PET-MAD-S 1.6 (machine-learned potential) predicts that MgHf2B6 [P6/mmm] has a volume of 9.7 Å³ per atom.
DFT-r2SCAN predicts that trigonal LaSc2LuO6 [P3m1] has a calculated minimum direct band gap of 4.049 eV.
DFT-r2SCAN gives trigonal SiGe4C [P3m1] (at 1.5 gigapascals) a change in cell volume of -1.585 %.
rVV10 gives trigonal Mg2Al2Se3Te2 [P-3m1] a G_VRH of 18.20 GPa, a polycrystalline Young's modulus (Hill) of 46.36 GPa, a c11 of 76.20 GPa, a c12 of 27.48 GPa and a c13 of 13.77 GPa.
DFT-r2SCAN predicts that trigonal SrFe2O6 [P-31m] (cell parameters taken from SrRu2O6) has a maximum local spin moment of 2.627 Bohr magnetons.
DFT-r2SCAN gives hexagonal HfNi6Ge [P-6m2] a formation energy per atom of -0.26 eV atom⁻¹.
DFT-HSE06 predicts that V3IrGeSi3 [R3] (on the lattice of Co3IrGeSi3) has a calculated VBM–CBM gap of 0.00 eV.
HISS predicts that orthorhombic Ca2Au [Cmce] (+1% strain along [100], no Poisson relaxation) has a calculated VBM–CBM gap of 0.00 eV.